Compound & Symmetry & System & Functional & Remark & Result \\
\hline
W on the Co site at the CSL interface between Si-terminated CoSi2(111) and Ta-terminated TaN(0001) in the WC structure & - & 1 solute per 0.86 nm², 7:12 surface unit cell match, twist angle 10.9°, TaN strain -2.2% and -2.2% & RPBE & not checked against measurements; an idealized interface, with no sites tried inside the TaN & segregation energy from its most stable form, off the lattice sites beside an empty Co site, in bulk CoSi2 (negative if bound) (most stable site) -1.78 eV \\
HF-exposed hydroxylated m-ZrO2(001) (starting surface 7.5 bridging OH/nm², HF uptake 5.6 per nm²) & - & 1.07 nm² surface cell & r2SCAN+rVV10 & a lower structure may exist; a rebuilt layer, which a real surface needn't reach & mean net atomic charge (Bader) of added F with 1 Zr neighbors -0.77 e; average F–Zr bond length of added F bonded to 1 Zr 2.056 Å \\
Mo(110), with half a layer of O in threefold hollows (2×1) & - & C atom (in C3H8N; bonded to 3 H and C) of reacted Zr(NEtMe)4 (split into C9H24N3Zr (on Mo and O) and C3H8N (on Mo)), coverage 0.55 per nm² & r2SCAN+rVV10 & other products may be lower & carbon–hydrogen bond length 1.09 Å; bond distance R(C–C) 1.52 Å; vertical distance above the highest heavy atom of the adsorbate-free surface 2.6 Å \\
Si(100)-(2×1), with one F on each dimer atom & - & N atom (in C6H18N3Sn; bonded to 2 C and Sn; one of 3 alike) of reacted Sn(NMe2)4 (split into C6H18FN3Sn (with F from the slab, with no bond to the surface) and C2H6N (on Si)), coverage 0.85 per nm² & r2SCAN ΔSCF on r2SCAN+rVV10 geometries & its lab check passed, but had no case like this; other products may be lower & N 1s core ionization energy (relative to the vacuum level of the surface with no adsorbate, calibrated using one experimental peak) 404.03 eV \\
θ-alumina & - & substitutional Ga impurity at the Al site next to a substitutional N impurity at the O site, most stable configuration of each charge state & r2SCAN & not checked against measurements & relaxation volume ΔV_rel of the 0 charge state 4.7 Å^3 \\
the aqueous oxidation of the Ge-Si bond of GeH2F-SiH3 (a cluster model of SiGe) by HO2⁻ & - & 3 further explicit waters, etchant at 1 mol/L, multistep oxidation & ωB97M-V/SMD//B3LYP-D4 & this method missed its lab check; counts from a minimum that may not be reached; ωB97M-V's barriers for Ge and SiGe are far above those from measured etch rates & maximum Gibbs energy rise from the reactants or any on- or off-path minimum to a later transition state at 25 °C 37.8 kJ/mol; log10 of the Eyring rate constant per bond (s⁻¹) at 25 °C and 1 M etchant 6.2; common logarithm of the per-bond second-order rate constant k2 in L mol⁻¹ s⁻¹ (Eyring theory, 25 °C, infinite dilution) 9.3 \\
clean GaN(10-10) surface & - & C atom (bonded to 2 F and C, and to N of the surface; one of 2 alike) of intact adsorbed hexafluorobutadiene, at a coverage of 1.01/nm² & PBEsol ΔSCF on r2SCAN+rVV10 geometries & not checked against measurements & chemical shift ΔEb of the carbon 1s binding energy relative to carbon bonded to 2 fluorine atoms and to carbon in C4F6 vapour -1.52 eV \\
NaCl-type SrO with 1 Mg substituted for Sr per 16 formula units & - & sp. gr. R3m, zero applied stress & r2SCAN+rVV10 & not checked against measurements & O contribution to the valence band maximum 0.94; Sr contribution to the valence band maximum 0.06; CBM Sr fraction 0.97 \\
cubic carbon (C) & Fd-3m, no. 227 & B substitutional next to a C self-interstitial, charge 0, spin 1/2, about Cs symmetry, nucleus: C with 4 C at 1.49 to 1.55 Å, 3.41 Å from the atom with the most spin, mean of 2 alike & r2SCAN on HSE06 geometries & - & local spin population from Voronoi analysis 0.012 electrons \\
interstitial Ru in amorphous TiSi2O6 & - & defect charge +2, ensemble average over cells & r2SCAN & not checked against measurements; a learned potential made the glass & migration energy barrier to a distance of 10 Å, referenced to the lowest site 2.10 eV \\
amorphous mixed oxide of indium, gallium and zinc in the atomic proportions 3:1:2 & - & O atom (neighbours Zn at 1.92 Å (which has 4 O), Ga at 1.92 Å (5 O), In at 2.05 Å (6 O)), pristine, quenched model 5, 1 eV broadening, energies calibrated against the measured ZnO peak & r2SCAN with half a core hole & such values missed their lab check; a learned potential made the glass & oxygen K-edge photoabsorption onset (defined by σ reaching 0.25 Mb) 531.54 eV; centroid energy of the O K-edge absorption spectrum between 528 and 548 eV 538.81 eV; E_peak (O K-edge XAS, peak 1 of 4) 534.3 eV; absorption peak position E_peak at the O K edge (peak 2 of 4) 538.5 eV; O K-edge absorption peak energy (3rd of 4 peaks) 540.7 eV; O K-edge XAS peak position (4th of 4 peaks) 545.1 eV \\
OH-terminated α-cristobalite SiO2(101) bearing 4.9 single Si–OH groups per square nanometer & - & surface O atom (bonded to Si, and to Ga of the adsorbate; 0.4 Å below the adsorbate-free surface's top heavy atom) beside the adsorbed product of the step O-GaCl2* + Sb(SiMe3)3 → O-GaCl(Sb(SiMe3)2)* + SiMe3Cl (earlier: GaCl3 monomer binds at O-H and loses Cl as HCl), at a coverage of 0.61/nm² & r2SCAN ΔSCF on r2SCAN+rVV10 geometries & its lab check passed, but had no case like this; the product may have lower forms; less sure, as electrons probably drifted into a level that the hole pulls down & O 1s core ionization energy (relative to the vacuum level of the surface with no adsorbate, calibrated using one experimental peak) 536.44 eV; O 1s chemical shift referenced to the substrate's own O 1s line -1.53 eV; screening component of the substrate-referenced oxygen 1s binding-energy shift -0.77 eV \\